DFT results

When PbGe5Si2 (Pmm2) is calculated with HISS (remark: doubtful), the calculated band gap is 0.85 eV.
When LuMoO4Br (P-1) (-0.8% uniaxial strain along [001]) is calculated with hybrid DFT (HSE06), the calculated band gap is 3.07 eV.
When AuCuZn (P3m1) is calculated with HSEsol, the calculated band gap is 0.00 eV.
When Fr2MgZnI6 (P-3m1) is calculated with B3PW91, the calculated band gap is 3.57 eV.
When Cs3Ag2Cl2Br3 (I4/mmm) (-2% uniaxial strain along [110]) is calculated with DFT (r2SCAN), the calculated band gap is 2.75 eV.
When AuNiP (P4/nmm) is calculated with HISS, the calculated band gap is 0.00 eV.
We ran rVV10 on Sb2SeS3 (Cm) and found that its calculated band gap is 0.94 eV.
When InGa2N2As (Imm2) (+0.75% biaxial strain in the (001) plane) is calculated with r²SCAN+D4, the calculated band gap is 0.00 eV.